First-principles data

ωB97M-V//ωB97X-D3(BJ) gives gaseous ScCp2Br (name: bromobis(cyclopentadienyl)scandium) (remark: not checked against measurements) an IE_v of 8.30 eV, an adiabatic ionization energy of 8.09 eV, a vertical EA of 0.54 eV, an EA (adiabatic) of 0.81 eV and an anion vertical detachment energy of 0.83 eV.